{"compound": "Pt", "space_group": "Fm-3m", "system": "B–vacancy complex, B next to 5 Pt", "method": "r²SCAN", "remark": "run without spin, though r2SCAN would give the crystal moments", "d_min(B-Pt) [angstrom]": 2.04, "B–vacancy distance (vacancy on the nearest ideal Pt site) [angstrom]": 1.83}
{"compound": "bare Mo(110)", "system": "band of the Hf-Cl stretch of Cl bonded to Hf (one mode per cell) at the reacting site after the step HfCl4 → HfCl3* + Cl*, 1.1 nm² cell", "method": "PBEsol", "remark": "not checked against measurements; the product may have lower forms", "IR intensity per cell from the dynamic dipole normal to the surface [km/mol]": 20}
{"compound": "gas-phase reaction SiCl(CH3)3 → SiCl(CH3)2 + CH3", "method": "CCSD(T)//PBE0-D3(BJ)", "remark": "not checked against measurements", "heat of reaction, ΔH, at 298 K [kJ/mol]": 387.4}
{"compound": "hydroxylated α-Al₂O₃(0001) surface with 15.3 bridging OH groups per nm²", "system": "band of the C-C stretch of CH bonded to two C (mixed with the antisymmetric deformation of CH3 bonded to C; the lower in wavenumber of 2 such; one mode per cell) at the reacting site after the step O-H* + Hf(MeCp)2Me(OMe) → O-Hf(MeCp)2(OMe)* + CH4, 1.4 nm² cell", "method": "rev-vdW-DF2", "remark": "not checked against measurements; the product may have lower forms", "IR intensity per cell from the dynamic dipole normal to the surface [km/mol]": 0.0}
{"compound": "breakdown of Al(C₂H₅)Cl already adsorbed on Al-terminated θ-CuAl₂(001) into co-products AlCl* and C₂H₅*", "method": "r²SCAN+rVV10//rev-vdW-DF2", "remark": "this method puts whole depositions too far uphill", "reaction energy relative to isolated adsorbed species, without coadsorbate interactions [eV]": 0.39}
{"compound": "O grain boundary diffusion along the Σ9 (114)[1-10] symmetric tilt boundary in fcc Rh", "method": "RPBE", "remark": "the same calculation in r2SCAN missed its lab check", "substitutional oxygen energy relative to the most stable oxygen state there [eV]": 0.69, "interstitial O energy relative to the most stable O site there [eV]": 0.00}
{"compound": "the reaction SiI* → I* + Si* on Si/Ti-terminated C54-TiSi2(131) (axes a < b < c)", "method": "harmonic transition-state theory on optB88-vdW//rev-vdW-DF2", "remark": "the same calculation in rev-vdW-DF2 missed its lab check on barriers; the surface itself rearranges", "log10 of the forward rate constant in s⁻¹ at 200 °C": 10.1, "log10 of the forward rate constant in s⁻¹ at 300 °C": 10.6, "log10 of the forward rate constant in s⁻¹ at 400 °C": 11.0}
{"compound": "gas-phase dissociation ZrCl3(NMe2) → ZrCl3 + NMe2", "method": "B2GP-PLYP-D3(BJ)//ωB97X-D3(BJ)", "remark": "not checked against measurements", "bond dissociation energy (BDE) at 0 K [eV]": 4.00}